ZrTi7C4 (Pm, #6), neutral Vac_C (site 3 of 3), 36-atom cell; DFT (LDA); density of states within about 0.4 eV of the Fermi level 0.749 states/eV per atom
La3FeAl3Si2 (P31m, #157), Ge_Si, 1 in 6; r2SCAN-L; density of states within about 0.4 eV of the Fermi level 0.540 states/eV per atom
WNi4 (C2/m), Au substituting for Ni, 1 in 24; HISS; density of states within about 0.4 eV of the Fermi level 0.438 states/eV per atom
SrTiPt2Al (I-4m2, #119); DFT (LDA); density of states within about 0.4 eV of the Fermi level 0.936 states/eV per atom
La2MnRh3Sb4 (P-4m2, #115), neutral Sb_Rh (4-fold site), 30-atom cell; vdW-DF-C09; density of states within about 0.4 eV of the Fermi level 0.539 states/eV per atom; spin polarisation near the Fermi level -22.02 %; net spin moment of the cell 10.3 μB; largest spin moment on one atom 3.420 μB
MgAu14Al (P4/mmm, #123); hybrid DFT (HSE06); density of states within about 0.4 eV of the Fermi level 0.266 states/eV per atom
Rh2Al5 (P63/mmc, #194), Ga_Al (next to 6 Al and 6 Rh), 1 in 20; SCAN; density of states within about 0.4 eV of the Fermi level 0.171 states/eV per atom
Ir2Si (Pnma, #62), Zn_Si, 1 in 8; r2SCAN+SOC; density of states within about 0.4 eV of the Fermi level 0.462 states/eV per atom